Computed values

## the gas-phase dissociation WO(NMe2) → W(NMe2) + O
ωB97M-V//ωB97X-D3(BJ) results
remark: not checked against measurements
bond dissociation energy at 0 K: 7.14 eV

## OsF + O channel of gas-phase OsOF dissociation
B2GP-PLYP-D3(BJ)//ωB97X-D3(BJ) results
remark: not checked against measurements; includes a large, rough spin-orbit shift
bond dissociation energy at 0 K: 6.21 eV

## gas-phase dissociation BMeF → BF + CH3
CCSD(T)//ωB97X-D3(BJ) results
remark: not checked against measurements
bond dissociation energy at 0 K: 1.98 eV

## CoO + H channel of gas-phase Co(O)H dissociation
B2GP-PLYP-D3(BJ)//ωB97X-D3(BJ) results
remark: not checked against measurements; spin-contaminated
bond dissociation energy at 0 K: 3.11 eV